DFT results

Within HSE06 on r2SCAN geometries, an In atom (bonded to 5 O; 3.31 Å from the defect) at an O vacancy holding two H (charge +2; as one H on metal and a hydroxyl; the missing O was bonded to 2 In, 1 Ga and 1 Zn; nearest metals Ga at 1.7 Å, In at 2.2 Å, Zn at 2.6 Å, In at 2.7 Å and Ga at 3.7 Å) in amorphous In-Ga-Zn oxide (In:Ga:Zn = 1:3:2) (remark: such values missed their lab check, which had only other elements; a learned potential made the glass; the sign means little, as η is near 1) is found to have a quadrupole coupling C_Q of ¹¹⁵In of 216 MHz.
Within ωB97X-D3(BJ), gaseous PHEt (name: ethylhydridophosphorus) is found to have a P-H distance (center to ligand) of 1.422 Å, a P-C distance (center to ligand) of 1.846 Å and a C-P-H angle of 96 degrees.
Within LAK on r2SCAN geometries, an O atom (bonded to 3 In and 1 Zn at 2.05 to 2.34 Å) in a-InGaZnO4 model prepared by cooling at 270 K/ps (defect-free, quenched sample 7) (remark: such values missed their lab check; a learned potential made the glass) is found to have a quadrupole coupling C_Q of ¹⁷O of 1.89 MHz.
Within r2SCAN+rVV10, the reaction O-H* + HfI4 → O-HfI3* + HI on β-Si3N4(0001) with 6.0 OH/nm² and 6.0 NH/nm² (1.50 nm² cell) (remark: the slab has a lower form) is found to have a H-I distance at the transition state (a bond that the reaction forms) of 1.76 Å, a Hf-O distance at the transition state (a bond that the reaction forms) of 2.01 Å, a O-H distance at the transition state (a bond that the reaction breaks) of 1.47 Å, a Hf-I distance at the transition state (a bond that the reaction breaks) of 3.20 Å, a lower bound on the transition state's imaginary frequency of 462 cm-1 and a zero-point correction to the transition-state energy (relative to the separated reactants) of -0.17 eV.
gaseous ZnCl(OiPr) (name: chloro(isopropoxo)zinc) was studied in ωB97M-V without VV10//ωB97X-D3(BJ) (remark: not checked against measurements), where its mean static electronic polarizability equals 11.8 Å³.
A C atom (in C2H6N; bonded to 3 H and N; one of 4 alike) of the adsorbed product of the step Ti(NMe2)3* → Ti(NMe2)2* + NMe2* (earlier: Ti(NMe2)4 dissociates at its bond to NMe2) on bare Ru(0001) slab (coverage 0.99 per nm²) was studied in r2SCAN ΔSCF on r2SCAN+rVV10 geometries (remark: not checked against measurements; the product may have lower forms), where its core-level C 1s binding-energy shift (relative to C bonded to 3 H and N in gaseous Ti(NMe2)4, after adding the adsorbate-free surface's work function) equals -0.46 eV, its initial-state part of the C 1s shift (relative to C bonded to 3 H and N in gaseous Ti(NMe2)4, after adding the adsorbate-free surface's work function) equals 1.96 eV and its final-state (screening) part of the C 1s shift (relative to C bonded to 3 H and N in gaseous Ti(NMe2)4, after adding the adsorbate-free surface's work function) equals -2.42 eV.
BH3* dissociation to BH2* + H* on Br/Mo(110) with 6.2 Br atoms/nm² (1.12 nm² cell) was studied in harmonic transition-state theory on r2SCAN+rVV10//rev-vdW-DF2 (remark: the same calculation in rev-vdW-DF2 missed its lab check on clean surfaces' barriers; any barrier to entering the layer is left out), where its log10 of the reaction probability per collision from the gas (300 °C, if the layer doesn't block it) equals 0.0.
A Zn atom (neighbours O at 1.97, 1.98 and 1.98 Å; H at 1.59 Å; nearest metal Zn at 2.84 Å; 1.59 Å from the defect) at an O vacancy holding one H (charge -1; as H on metal; the missing O was bonded to 2 In and 2 Zn; nearest metals In at 1.6 Å, In at 1.9 Å, In at 2.5 Å, Zn at 2.5 Å and Zn at 2.8 Å) in amorphous In-Ga-Zn-O (In:Ga:Zn = 5:1:6) was studied in HSE06 ΔSCF on r2SCAN geometries (remark: not checked against measurements; a learned potential made the glass; it may ionize in a larger cell; metals trap two of the electrons, and in HSE06 such forms are almost never as stable as charge +1; includes a lasting rearrangement of the glass; without the cell's charged background, about 0.2 eV higher per unit of positive charge), where its core-level Zn 2p binding-energy shift (relative to its element's mean in the defect-free film) equals -0.10 eV.
Within PBE0-D3(BJ)//ωB97X-D3(BJ), the fragmentation of an isolated Sc(SiH3)3 molecule into Sc(SiH3)2⁻ and SiH3 upon electron attachment (remark: not checked against measurements; a ground state's spin is unsure) is found to have a thermochemical threshold energy at 0 K of 0.80 eV.
Within RPBE//r2SCAN+rVV10, H2O adsorbed on a full inhibitor layer of hexafluoroacetylacetone (enol) (bound by Hhfac → C5HO2F6* + ½ H2; 2.7 per nm²) on Cu(111) (clean surface) (1.48 nm² cell) (remark: r2SCAN+rVV10 missed its lab check on layers' densities and losses; includes a rearrangement of the surface) is found to have a molecular adsorption energy (negative if bound) of 0.08 eV.
gaseous TiCpBr3 (name: tribromo(cyclopentadienyl)titanium) was studied in binary-encounter-Bethe (BEB) theory on Hartree-Fock orbitals with an ωB97M-V threshold (remark: not checked against measurements; Hartree-Fock's electronic state may differ from DFT's), where its total electron-impact ionization cross section at 70 eV equals 24.7 Å², its total electron-impact ionization cross section at 100 eV equals 23.6 Å², its total electron-impact ionization cross section at 200 eV equals 18.3 Å², its total electron-impact ionization cross section at 500 eV equals 10.6 Å² and its total electron-impact ionization cross section at 1000 eV equals 6.37 Å².
Y-doped wurtzite Al0.83Sc0.17N with Y on 2.08% of cation sites (stress-free, one quasi-random Al39Sc8YN48 cell) was studied in r2SCAN+rVV10, where its static permittivity perpendicular to c (at fixed strain) equals 8.79 and its static permittivity along c (at fixed strain) equals 11.01.
Within r2SCAN+rVV10//rev-vdW-DF2, the surface reaction AlH3I* + TiI3* → TiHI3* + AlH2I* on the Al-terminated γ-TiAl(110) surface (remark: this method puts whole depositions too far uphill; a bond is so stretched that an adsorbate may be little more than its pieces; the slab's lower magnetic state isn't used) is found to have a reaction energy (each species adsorbed separately) of -0.23 eV.
Within r2SCAN+rVV10, BMe3 adsorbed on fluorinated monoclinic HfO2(-111), with 18.3 F per nm² (coverage 0.76 per nm², intact) (remark: the surface is metastable, as it has a lower form) is found to have a deformation energy of the surface of 0.01 eV, a deformation energy of the adsorbate of 0.03 eV, an interaction energy of the deformed adsorbate and surface of -0.47 eV and a nonlocal dispersion term of the adsorption energy of -0.31 eV.
Within RPBE on r2SCAN+rVV10 geometries, Hf/h-BN free-standing monolayer with a pentagon-heptagon grain boundary, tilt angle 21.8°, homoelemental B-B bonds (one Hf atom) (remark: not checked against measurements; an electronic state is unsure) is found to have a barrier to pass through the sheet from its deepest site of 2.54 eV.
The reaction [C2F3O2]* + HfCl4 → Cl* + [C2F3O2]HfCl3 at a full inhibitor layer of CF3COOH (bound by CF3COOH + OH* → C2O2F3* + H2O; 3.4 per nm²) on amorphous SiO2 with 4.1×10¹⁴ OH/cm² (1.45 nm² cell, gas at 10 Pa) was studied in transition-state theory on optB88-vdW//r2SCAN+rVV10 (remark: not checked against measurements; an unconfirmed saddle; one patch of a glass that a learned potential made; the slab has a lower form; with estimated vibrations), where its log10 of the rate constant of the reaction from the adsorbed state in s⁻¹ (250 °C) equals 1.2.
Within ωB97M(2)//PBE0-D3(BJ), the gas-phase reaction Al(hfac)(CH3)2 → Al(hfac)(CH2) + CH4 (hfac: hexafluoroacetylacetonate) (remark: not checked against measurements; a ground state's spin is unsure) is found to have a reaction enthalpy at 298 K of 245.2 kJ/mol.
the gas-phase reaction Hf(NMe2)3(OEt) → Hf(NMe2)2(OEt) + NMe2 was studied in a collision-limit estimate on r2SCAN-D4//PBE0-D3(BJ) (remark: not checked against measurements), where its log10 of an upper bound on the high-pressure rate constant in s⁻¹ (200 °C) equals -20.5, its log10 of an upper bound on the high-pressure rate constant in s⁻¹ (300 °C) equals -13.5 and its log10 of an upper bound on the high-pressure rate constant in s⁻¹ (400 °C) equals -8.6.
the electron-induced heterolysis SiF3(NH2) → SiF3⁺ + NH2⁻ in the gas phase was studied in PBE0-D3(BJ)//ωB97X-D3(BJ) (remark: not checked against measurements), where its thermochemical threshold energy at 0 K equals 13.60 eV.
O_i defect in amorphous Ga-Zn oxide, cation ratio Ga:Zn = 5:1 (at a site where it rests at charge 0 as a peroxide ion, with O bonded to Ga at 1.88 Å, Zn at 2.33 Å, and O bonded to Ga at 1.96 Å, Zn at 2.05 Å, Fermi level at the conduction band minimum, against ½O2) was studied in DFT (r2SCAN) (remark: a learned potential made the glass; not checked against measurements, and a related check on crystals missed; a single hole may be bound too weakly; one site in one model), where its formation energy (charge -1) equals 0.47 eV.
Within rev-vdW-DF2, CH2C(OH)CHCO/Pt(111) is found to have a zero-point energy change on adsorption of 0.04 eV, a net Bader charge on the adsorbate of 0.01 e, a work function change on adsorption (one adsorbate per 1.29 nm²) of -0.32 eV and a highest harmonic wavenumber of the adsorbate of 3576 cm-1.
the aqueous equilibrium [TeCl(OH)3(H2O)2] + Cl⁻ + H⁺ ⇌ [TeCl2(OH)2(H2O)] + 2 H2O was studied in ωB97M-V/SMD//B3LYP-D4 with 12 explicit outer waters plus a DLPNO-CCSD(T) correction found without them (remark: not checked against measurements, and ωB97M-V/SMD's mean absolute error on binding constants is 1.8 log units), where its log10 of the equilibrium constant at 25 °C equals -1.2.
Within rev-vdW-DF2, Si3H8 adsorbed on Ru/Si-terminated CsCl-type RuSi(110) precovered with 1.2 dmbd per nm² (1.7 nm² cell, dmbd: 2,3-dimethylbutadiene) (remark: an adsorbate has partly split; it may split as it lands) is found to have a shortest bond from adsorbate Si to surface Ru of 2.41 Å, a shortest bond from adsorbate Si to surface Si of 2.86 Å, a shortest bond from adsorbate H to surface Ru of 1.71 Å, a longest Si-H bond length within the adsorbate of 1.75 Å and a longest Si-Si bond length within the adsorbate of 2.86 Å.
the gas-phase reaction TeHF → TeH + F was studied in a collision-limit estimate on PBE0-D3(BJ) (remark: not checked against measurements; spin-orbit coupling is treated only roughly), where its log10 of an upper bound on the high-pressure rate constant in s⁻¹ (200 °C) equals -20.0, its log10 of an upper bound on the high-pressure rate constant in s⁻¹ (300 °C) equals -13.8 and its log10 of an upper bound on the high-pressure rate constant in s⁻¹ (400 °C) equals -9.4.
Within RPBE//rev-vdW-DF2, CH3C(C)C/Rh(111) (remark: the same calculation in rev-vdW-DF2 missed its lab check) is found to have a formation energy (against CH4(g) and H2(g)) of 5.46 eV.
Within r2SCAN with HSE06 band edges, iron replacing barium (FeBa) in rhombohedral barium titanate (in the growth that favours it most, with chemical potentials relative to the elements of 0 eV for Fe and -4.01 eV for Ba) (remark: not checked against measurements) is found to have a formation energy with Fermi level at valence band top (charge +2) of -2.24 eV, a formation energy with Fermi level at valence band top (charge +1) of -0.87 eV, a formation energy with Fermi level at valence band top (charge 0) of 1.56 eV and a formation energy with Fermi level in mid gap of 1.11 eV.
The etch step *AlF3 + HCl(g) → *AlF3-Cl + H (on 1 O) (HCl splitting its H-Cl bond) on fluorinated α-Al2O3(0001), with 15.3 bridging F per nm² (1.37 nm² cell) was studied in HSE06-D3(BJ)//r2SCAN+rVV10 (remark: not checked against measurements; a surface atom is also pulled from its site; the reacting atom has left the lattice), where its reaction energy (from the separated reactants to the product) equals 0.58 eV.
Within B2GP-PLYP-D3(BJ)//ωB97X-D3(BJ), the gas-phase ion-pair formation e⁻ + GaMe3(PMe3) → GaMe2(PMe3)⁺ + CH3⁻ + e⁻ (remark: not checked against measurements) is found to have a thermochemical threshold energy at 0 K of 7.85 eV.
Within B2GP-PLYP-D3(BJ)//ωB97X-D3(BJ), the gas-phase dissociation Ta(OMe) → Ta + OCH3 (remark: not checked against measurements; includes a large, rough spin-orbit shift; spin-contaminated; an atom's spin-orbit lowering may be too small) is found to have a bond dissociation energy at 0 K of 4.36 eV.
wurtzite AlN with La on 33.3% of the cation sites ((0001) film at -3% biaxial strain, one quasi-random Al32La16N48 cell) was studied in r2SCAN+rVV10 (remark: not checked against measurements), where its longitudinal sound speed along c at open circuit equals 6.70 km/s.
the gas-phase ion-pair formation e⁻ + Mo(NtBu)2(OH) → Mo(NtBu)(OH)⁻ + NtBu⁺ (rearranged) + e⁻ was studied in B2GP-PLYP-D3(BJ)//ωB97X-D3(BJ) (remark: not checked against measurements; spin-contaminated), where its thermochemical threshold energy at 0 K equals 9.98 eV.
Within rev-vdW-DF2, an adlayer of SiH on Si-terminated MnP-type RhSi(011) (axes b < a < c) (1.58 nm² cell) (remark: not checked against measurements) is found to have a mean formation energy per adsorbate (0.6 per nm², against SiH4(g) and H2(g)) of -0.63 eV, a mean formation energy per adsorbate (2.5 per nm², against SiH4(g) and H2(g)) of -0.78 eV, a mean formation energy per adsorbate (5.1 per nm², against SiH4(g) and H2(g)) of -0.76 eV, a mean formation energy per adsorbate (7.6 per nm², against SiH4(g) and H2(g)) of -0.71 eV, a mean formation energy per adsorbate (10.1 per nm², against SiH4(g) and H2(g)) of -0.56 eV and a mean formation energy per adsorbate (12.6 per nm², against SiH4(g) and H2(g)) of -0.40 eV.